First-principles data

## Au8Pd2Y (C2/m, monoclinic)
GGA-PBEsol results
remark: without LO-TO splitting
highest Γ-point phonon frequency: 190 cm^-1